Simulation summary

At the a mean-field microkinetic model on rev-vdW-DF2 (worse than guessing on published processes) level, AB-type thermal ALD of PtSi (A = PtCl2(CO)2, B = Si3H8) on Si-terminated PtSi(011) (cell axes b < a < c) (doses: 10 Pa for 2 s then 100 Pa for 10 s, with 5 s purges) (remark: this model missed its lab check; growth from the precursor alone may be false; the model has no sink for the precursor's carbon, so any that stays limits growth; some by-products' volatility is assumed; saturation is unsure, as dense layers rebuild the surface; no growth of PtSi, with solid C favoured; that may be false, as this functional puts deposition too far uphill) shows a net Pt growth per cycle (100 °C) of 0.00 atoms/nm² and a net Si growth per cycle (100 °C) of 0.00 atoms/nm².